Calculated properties

SrV2O(PO4)2 (Pnma), (001)-oriented surface, outermost layer O, subsurface O and VO2P, from the bulk band edges by r2SCAN+U => CBM depth below vacuum 5.10 eV
PbxFe1−xS (x = 0.625) (Fm-3m), random-alloy phase by r2SCAN+rVV10 (remark: The cell didn't keep the structure that is given, since its atoms moved up to 1.3 Å from their sites and it was strained by 6%, so its values are those of a distorted form) => mixing energy 84.1 meV atom⁻¹, mixing enthalpy interaction parameter 0.717 eV per shared site, volumetric mass density 6.45 g/cm3, V/V_Vegard − 1 9.8 %
In7GaP8 (F-43m), Si on Ga's site, in the growth that favours it most by r2SCAN+rVV10 with HSE06 band edges => formation energy in the +1 charge state with the Fermi level at the valence band maximum -0.62 eV, formation energy in the 0 charge state with the Fermi level at the valence band maximum 0.77 eV
alpha-tin monoselenide (Pnma), Se self-interstitial (Se_i) by r2SCAN+rVV10 with HSE06 band edges (remark: further charges may be stable) => zero-phonon line energy E_ZPL for capture of a hole by the defect with charge -2 0.74 eV, lattice relaxation energy for hole capture by the -2 charge state 0.28 eV, avg. phonon energy (h⁺ capture at q = -2) 14 meV, lower bound on the Huang–Rhys factor S for hole capture in charge state -2 20.2, classical hole capture barrier from the configuration coordinate diagram (initial charge -2) 0.19 eV, free-to-bound emission peak (radiative hole capture, initial q = -2) 0.46 eV
digallium pentatelluride (Cmc21), self-trapped hole (STH) by r2SCAN+rVV10 (remark: no self-trapped carrier was found) => trapping energy 0.00 eV
CoPdP (P4/nmm), (001)-oriented surface, outermost layer Pd, subsurface P by r2SCAN meta-GGA => tensile surface stress τ averaged over in-plane directions 2.8 N/m
Cu2SiSeS2 (Imm2), Al substitutional on Si (Al_Si) by r2SCAN with HSE06 band edges => (−/0) thermodynamic transition level above the valence band edge 0.06 eV, (−/0) thermodynamic transition level below the conduction band edge 1.21 eV
cesium hexaiodotellurate (Fm-3m), I vacancy (V_I) by r2SCAN+rVV10 with HSE06 band edges => number of unpaired electrons in the +1 charge state 0.00, number of unpaired electrons in the 0 charge state 1, number of unpaired electrons in the -1 charge state 0.00